{"compound": "amorphous SiO₂ film surface with an areal OH density of 4.1/nm²", "system": "reaction [C7H18NO2Si]* + Ru(tmm)(CO)3 → [C7H18NO2Si]Ru(tmm)(CO)2* + CO (Ru(tmm)(CO)3 = tricarbonyl(trimethylenemethane)ruthenium) at a full inhibitor layer of (3-aminopropyl)triethoxysilane (bound by APTES + H* → SiC7H18NO2* + C2H6O; 1.4 per nm²), surface cell area 1.45 nm², p = 10 Pa", "method": "transition-state theory on optB88-vdW//r²SCAN+rVV10", "remark": "not checked against measurements; an unconfirmed saddle; one patch of a glass that a learned potential made; other bonds change too; the slab has a lower form; with estimated vibrations", "log10 of the net rate per site in s⁻¹, ignoring competing reactions (150 °C)": -10.5, "log10 of the net rate per site in s⁻¹, ignoring competing reactions (250 °C)": -8.9, "log10 of the net rate per site in s⁻¹, ignoring competing reactions (350 °C)": -7.7}
{"compound": "second transition state in the aqueous cleavage of the Si-O bond of Si(OSiH3)2(OH)-OSiH3 (a cluster model of SiO2) by HF2⁻ with NH4⁺", "system": "3 further explicit waters, etchant at 1 mol/L, its parts already together, associative path; at this point: H transfer", "method": "B3LYP-D4/C-PCM", "Si-O distance (bond to the leaving group) [Å]": 1.856, "magnitude of the imaginary frequency [cm-1]": 506}
{"compound": "gaseous AlMe2(OPh)", "system": "name: dimethyl(phenoxo)aluminium", "method": "ωB97M-V without VV10//ωB97X-D3(BJ)", "dipole moment [D]": 1.39}
{"compound": "a-InGaZnO₄ at a low density of 5.24 g/cm³", "system": "Zn atom (with a share of the trapped electrons; neighbours O at 1.91 and 2.03 Å; nearest metal Ga at 2.51 Å; 1.72 Å from the defect) at an O vacancy (charge 0; the missing O was bonded to 2 In, 1 Ga and 1 Zn; nearest metals Ga at 1.6 Å, Zn at 1.7 Å, In at 2.5 Å, In at 3.2 Å and Ga at 3.8 Å)", "method": "HSE06 ΔSCF on r²SCAN geometries", "remark": "not checked against measurements; a learned potential made the glass", "core-level Zn 2p binding-energy shift (relative to its element's mean in the defect-free film) [eV]": 0.07}
{"compound": "bare TiN(100)", "system": "reaction Ru(PhEt)(Et-chd) → Ru(PhEt)* + Et-chd* (Ru(PhEt)(Et-chd) = (1-ethyl-1,4-cyclohexadiene)(ethylbenzene)ruthenium) at a full inhibitor layer of pyridine (bound by pyridine → C5H4N* + ½ H2; 4.5 per nm²), less one molecule per cell,, 1.78 nm² cell, gas at 10 Pa", "method": "transition-state theory on rev-vdW-DF2//r²SCAN+rVV10", "remark": "not checked against measurements; from a constrained structure, not a true saddle; with estimated vibrations", "log10 of the reaction probability per collision (250 °C)": -45.5}
{"compound": "pristine AlN(101̄0)", "system": "intact adsorbed SiMe3(NMe2), surface coverage 1.08 nm⁻²", "method": "r²SCAN on r²SCAN+rVV10 geometries", "remark": "at best metastable, as a reacted form is lower", "shift of the vacuum level by the adsorbate (relative to the adsorbate-free surface) [eV]": -1.00}
{"compound": "PH₃ adsorbed on the amorphous HfO₂ surface carrying 6.7 OH per square nanometre", "system": "0.84 intact molecules per nm²", "method": "r²SCAN+rVV10", "remark": "one small patch, and a learned potential made the glass", "shortest bond from adsorbate P to surface Hf [Å]": 2.98, "largest change in P-H bond length on adsorption [Å]": -0.006}
{"compound": "Si0.5Ge0.5(100), with OH on each dimer's Si and H on its Ge, on alternate sides of the row", "system": "etch step (*Ge)2(*GeH)Si(OH) + HF(g) + HF(g) → (*Ge)2(*GeH)SiF + HF(g) + H2O(g) (HF replacing OH, with a second HF as the proton's relay), at the Si that starts bonded to O at 1.66, Ge at 2.39, Ge at 2.39 and Ge at 2.46 Å, whose 1.66 Å bond breaks, 1.22 nm² cell", "method": "transition-state theory on HSE06-D3(BJ)//r²SCAN+rVV10 with a CCSD(T) cluster correction", "remark": "r2SCAN+rVV10 missed its lab check on barriers; one random arrangement of the alloy", "log10 of the rate constant of crossing the barrier in s⁻¹ (from the adsorbed state, 25 °C)": -4.8, "log10 of the rate constant of crossing the barrier in s⁻¹ (from the adsorbed state, 250 °C)": 2.3, "log10 of the rate constant of crossing the barrier in s⁻¹ (from the adsorbed state, 600 °C)": 6.0}
{"compound": "AbA/CaC/AbA-stacked 3-layer WSe₂", "system": "stacking written from the bottom layer up, anion sites capitalized", "method": "r²SCAN+rVV10", "lattice constant (fixed at the lone layer's) [Å]": 3.303, "electrostatic potential step (vacuum above minus below) [mV]": 0.0, "out-of-plane 2D polarization (positive upward) [pC/m]": 0.000}
{"compound": "the gas-phase dissociative electron attachment e⁻ + SiF3(dmp) → SiF3⁻ + dmp", "system": "dmp: 3-dimethylaminopropyl", "method": "B2GP-PLYP-D3(BJ)//ωB97X-D3(BJ)", "remark": "not checked against measurements", "thermochemical threshold energy at 0 K [eV]": 2.00}
{"compound": "the gas-phase dissociative ionization e⁻ + C2HF → C2F⁺ + H + 2 e⁻", "system": "parent molecule: fluoroacetylene", "method": "B2GP-PLYP-D3(BJ)//ωB97X-D3(BJ)", "remark": "this method's mean absolute error is over its lab check's limit", "thermochemical threshold energy at 0 K [eV]": 16.94}
{"compound": "a-Si₃N₄ surface bearing 4.3 NH₂ groups and 4.3 NH groups per nm²", "system": "reaction Mo(CO)6 → Mo(CO)5* + CO at a full inhibitor layer of pivalic acid (bound by tBuCOOH + NH2* → C5H9O2* + NH3; 3.4 per nm²), less one molecule per cell,, surface cell area 1.16 nm², p = 10 Pa", "method": "transition-state theory on HSE06-D3(BJ)//r²SCAN+rVV10", "remark": "not checked against measurements; its edge-sharing tetrahedra may be unusually reactive; one patch of a glass that a learned potential made; the slab has a lower form; with estimated vibrations", "log10 of the net rate per site in s⁻¹, ignoring competing reactions (150 °C)": -15.1, "log10 of the net rate per site in s⁻¹, ignoring competing reactions (250 °C)": -12.3, "log10 of the net rate per site in s⁻¹, ignoring competing reactions (350 °C)": -10.3}
{"compound": "gaseous Mo2F8O2 in the saturated vapor over solid MoOF4", "system": "chain structure, space group P21/c, 8 formula units per primitive cell", "method": "rev-vdW-DF2", "remark": "this method missed its lab check on differences between like compounds; melting and decomposition are ignored; this functional's sublimation energies depend on the pseudopotentials", "mole fraction (at the temperature where the vapor pressure is 1 Torr)": 0.0067}
{"compound": "amorphous indium gallium zinc oxide with an atomic ratio of In:Ga:Zn = 2:1:1", "system": "O atom (bonded to 2 In and 1 Ga; 2.79 Å from the defect) at interstitial H (charge -1; as H on metal; nearest metals Ga at 1.8 Å, In at 2.0 Å, Zn at 2.5 Å, In at 3.1 Å and Ga at 3.2 Å)", "method": "LAK on r²SCAN geometries", "remark": "such values missed their lab check; a learned potential made the glass; usually not the lowest form at this charge", "quadrupole coupling C_Q of ¹⁷O [MHz]": 4.80}
{"compound": "diffusion of the Al interstitial or interstitialcy along the Σ13 (510)[001] symmetric tilt grain boundary in diamond-cubic Si", "system": "charge state q = +1", "method": "DD-PBE0", "remark": "not checked against measurements; no finite-size charge correction", "migration barrier (along [001]) [eV]": 1.49, "migration barrier (along [1-50]) [eV]": 1.37}
{"compound": "SiCl₃F on the Si-terminated (110) surface of Mo₃Si", "method": "rev-vdW-DF2", "F-Si bond length within the adsorbate [Å]": 1.59, "longest Si-Cl bond length within the adsorbate [Å]": 2.04}
{"compound": "Ru(0001) (clean surface)", "system": "reaction HfCp(NMe2)3 → Hf(C5H5)(NMe2)2* + NMe2* (HfCp(NMe2)3 = (cyclopentadienyl)tris(dimethylamido)hafnium) at a full inhibitor layer of 3-hexyne (bound by hexyne → C6H9* + ½ H2; 3.2 per nm²), less one molecule per cell,, surface cell area 1.57 nm², p = 10 Pa", "method": "transition-state theory on rev-vdW-DF2//r²SCAN+rVV10", "remark": "not checked against measurements; the product can fall back, so it assumes a further step that takes 1 s; with estimated vibrations", "log10 of the net rate per site in s⁻¹, ignoring competing reactions (150 °C)": -31.8, "log10 of the net rate per site in s⁻¹, ignoring competing reactions (250 °C)": -29.6, "log10 of the net rate per site in s⁻¹, ignoring competing reactions (350 °C)": -28.1}
{"compound": "isolated neutral H–P atom pair", "system": "lowest-lying state found, classical elastic scattering, repulsive part of the interaction, vs. relative kinetic energy", "method": "scalar-relativistic ωB97M-V", "remark": "not checked against measurements", "momentum-transfer cross section (at 100 eV) [Å²]": 0.728, "momentum-transfer cross section (at 300 eV) [Å²]": 0.268, "momentum-transfer cross section (at 1000 eV) [Å²]": 0.0736, "momentum-transfer cross section (at 3000 eV) [Å²]": 0.0186}
{"compound": "the reaction CF3C(O)2CHC(CF3)O* → hfac* + O* on Ir(111)", "system": "hfac: hexafluoroacetylacetonate", "method": "harmonic transition-state theory on r²SCAN+rVV10//rev-vdW-DF2", "remark": "the same calculation in rev-vdW-DF2 missed its lab check on barriers", "log10 of the forward rate constant in s⁻¹ (200 °C)": 5.6, "log10 of the forward rate constant in s⁻¹ (300 °C)": 6.9, "log10 of the forward rate constant in s⁻¹ (400 °C)": 7.8, "log10 of the backward rate constant in s⁻¹ (300 °C, per site at unit coverages)": 4.1}
{"compound": "F at the Σ7(321)[1̄11] symmetric tilt GB in fcc Rh", "system": "occupying Rh lattice sites, 1.23 solutes per nm²", "method": "PBEsol + Landauer transport", "remark": "the same calculation in r2SCAN missed its lab check on pure metals' clean boundaries; may not be converged", "specific resistance added to the clean boundary's [fΩ m²]": 0.021, "specific resistance [fΩ m²]": 0.528, "mean electron reflection probability [%]": 54.8, "Landauer conductance per area [×10¹⁵ S/m²]": 1.038}
{"compound": "tricarbonyl(2,3-dimethylbutadiene)ruthenium adsorbed on bare RuAl(110)", "system": "coverage 1.00 per nm², intact", "method": "r²SCAN+rVV10", "remark": "at best metastable, as a reacted form is lower in r2SCAN+rVV10", "shortest bond from adsorbate Ru to surface Al [Å]": 2.62, "shortest bond from adsorbate C to surface Al [Å]": 2.23, "shortest bond from adsorbate C to surface Ru [Å]": 1.97, "shortest bond from adsorbate O to surface Ru [Å]": 2.21, "largest change in Ru-C bond length on adsorption [Å]": 0.252, "largest change in C-O bond length on adsorption [Å]": 0.091}
{"compound": "the aqueous equilibrium [AuCl3(H2O)] + Cl⁻ ⇌ [AuCl4]⁻ + H2O", "method": "ωB97M-V/C-PCM//B3LYP-D4 with no outer waters", "remark": "the same calculation in ωB97M-V/SMD missed its lab check", "log10 of the binding constant at 25 °C": 14.9}
{"compound": "amorphous indium gallium zinc oxide with an atomic ratio of In:Ga:Zn = 2:3:1", "system": "O atom (bonded to 2 In and 1 Ga at 1.89 to 2.13 Å), undefected host, quenched structure no. 1", "method": "LAK on r²SCAN geometries", "remark": "such values missed their lab check; a learned potential made the glass", "quadrupole coupling C_Q of ¹⁷O [MHz]": 4.68}
{"compound": "the reaction CH3I* → CH3* + I* on Ni(111)", "method": "rev-vdW-DF2", "C-I distance in the transition state (breaking bond) [Å]": 2.69, "magnitude of the transition state's imaginary frequency (rigid slab) [cm-1]": 316, "net Bader charge on the adsorbate in the transition state [e]": -0.05, "zero-point correction to the forward barrier [eV]": -0.09}